DFT results

| formula | symmetry | case | functional | remark | result |
|---|---|---|---|---|---|
| zinc-blende InAs | F-43m | Cu on In's site | r²SCAN+rVV10 | - | d$_{min}$(Cu–As), q = -1 2.33 Å; displacement of Cu from the lattice site in charge state -1 0.12 Å |
| bare Cu(111) | - | C atom (bonded to 3 H and S) of intact adsorbed MeSO3H, coverage 1.14 per nm² | r²SCAN ΔSCF on r²SCAN+rVV10 geometries | not checked against measurements | core-level C 1s binding-energy shift (relative to C bonded to 3 H and S in gaseous MeSO3H, after adding the adsorbate-free surface's work function) -1.60 eV; initial-state part of the C 1s shift (relative to C bonded to 3 H and S in gaseous MeSO3H, after adding the adsorbate-free surface's work function) 0.36 eV; final-state (screening) part of the C 1s shift (relative to C bonded to 3 H and S in gaseous MeSO3H, after adding the adsorbate-free surface's work function) -1.96 eV |
| gaseous CoF2(OH)⁺ | - | sextet, cation of: difluoro(hydroxo)cobalt | ωB97M-V//ωB97X-D3(BJ) | the quartet is spin-contaminated, so the true gap may differ much; a ground state's spin is unsure | E$_{el}$(quartet) − E$_{el}$(sextet) 0.12 eV |
| gas-phase dissociative electron attachment e⁻ + BaMe2 → BaMe⁻ + CH3 | - | - | PBE0-D3(BJ)//ωB97X-D3(BJ) | not checked against measurements | reaction threshold energy from thermochemistry at 0 K 1.24 eV |